crystal, space group, system, functional, remark, me* [m_0]
Cd4Zn4Se7Te, #25, under +1.5% shear between [001] and [100], PBEsol+D3, -, 0.07
Cs2Cu2HfSe4, #1, -, PBEsol, -, 1.33
Ti2NbVO8F2, #8, -, r²SCAN, -, 1.40
perovskite rubidium calcium hydride, -, +2.4% (001) biaxial strain, LDA, doubtful, 0.49
SnGe2SiO8, #65, uniaxial strain ε = +1.6% along [010], PBEsol, -, 0.25
C6H2Br2N2O, #19, -, LDA, -, 4.18
orthorhombic BaCu2Se2, -, "+2.4% biaxial strain parallel to (001), zero out-of-plane strain", PBEsol, -, 0.11
LaCN2Cl, #11, -, vdW-DF, -, 3.74
CsRbOsO4, #82, -, r2SCAN+rVV10, -, 3.31
Mg2Pb5Se2Te5, #160, -, r²SCAN, doubtful: the gap is so narrow that the bands may be inverted, 0.63
Cu2ZnHfS4, #31, -, HSE06, -, 1.05
IrAsF6, R-3, -, mBEEF, -, 0.86
LiAuH2S2, #6, under an applied pressure of 6 GPa, r²SCAN, doubtful, 0.26
RbKCu4Cl4I2, Pm, +4.5% biaxial strain in the (100) plane, optB88-vdW, -, 0.36
CsBi2NbSe6, #12, -, r²SCAN, doubtful, 1.04
Al2SSe2, #9, uniaxial strain ε = +1% along [001], GLLB-SC, -, 0.28